SnPt2STe4Se [Cm] by optB88-vdW (remark: doubtful: it includes the strain energy of another functional's geometry) => heat of formation -0.24 eV atom⁻¹
CaNi2Ga [P63/mmc], (10-10) surface, 7.1 Å film by DFT (PBEsol) => γ_surf 1.72 J m⁻²
NbAs2 (niobium diarsenide) [C2/m], (110) facet, 9.3 Å film by DFT (PBEsol) => γ_surf 1.54 J m⁻²
Cl17 P1 W6 [Imm2], neutral Cl self-interstitial, 24-atom cell, from the pure elements by r2SCAN+D3(BJ) => formation enthalpy 1.19 eV
Bi1 Sn2 Zn1 [R3m], (11-20) facet, 8.7 Å film by TASK => electron work function 3.88 eV
Ga1 Mn1 Ni1 Pd1 [I-4m2], (100) facet, 3.8 Å film by HISS => magnetic moment 1.18 Bohr magnetons per atom
Au1 Pd2 Sb1 Sn1 [P3m1], Pb atom occupying a Sn lattice site, 1 in 6 by DFT (LDA) => density of states within about 0.4 eV of the Fermi energy 0.409 states/eV per atom
Bi3 Si1 Te4 Y8 [R-3m], neutral Y vacancy defect (next to 2 Bi, 1 Si and 3 Te), 32-atom cell by hybrid DFT (HSE06) => density of states within about 0.4 eV of the Fermi energy 0.229 states/eV per atom
Ge1 Sc1 Te1, (100) thin film, about 10 Å thick (on the ordered crystal's own axes), with S for the outermost Te by DFT (PBEsol) => density of states within about 0.2 eV of the Fermi energy 0.330 states/eV per atom
Br2 I1 Tl1 [C2/m], Se atom occupying a Br lattice site, 1 in 16 by DFT (LDA) => computed largest eigenvalue gap in the neighborhood of the Fermi level 0.749 eV, computed energy separation between the highest filled and lowest empty states 0.000 eV
Au2 Hf1 Zr1 [P4mm], neutral Au vacancy defect (next to 8 Au, 2 Hf and 4 Zr), 32-atom cell, from the pure elements by vdW-DF3-opt2 (remark: doubtful: it includes the strain energy of another functional's geometry) => formation enthalpy 2.15 eV
Al2 Fe2 Ir2 Mn1 Ti1 [P-4m2], Ni atom occupying a Fe lattice site, 1 in 8 by DFT (PBEsol) => lattice parameter a 4.156 Å, c 5.876 Å, doped-site bond distance d_avg, averaged over the 14 nearest neighbours 2.720 Å, change in cell volume per atom 0.436 %